Computed values

Crystal; Case; Method; Remark; Stable charge with the Fermi level at the VBM of GaN [e]; Stable charge with the Fermi level at the CBM of GaN [e]
V_N near the SiO₂/GaN(11̄00) interface; 6.2 Å into the GaN from interface 1, at a site bonded to 4 Ga; DFT-r2SCAN; "one site in one model; shallow levels aren't counted"; 1; 0.00
Ga on Si's site near the interface of Si3N4 on the polar faces of GaN; 2.8 Å into the amorphous Si3N4 from interface 2, the N face, (000-1), of GaN against Si3N4, at a site bonded to 4 N; TASK; "one site in one model; shallow levels aren't counted"; 0.00; -1